Calculations on a (100)-oriented Ga3Al2P3As2 surface in Imm2, No. 44 (thickness t = 3.9 Å) with DFT (PBEsol) yield a surface formation energy of 0.68 J/m².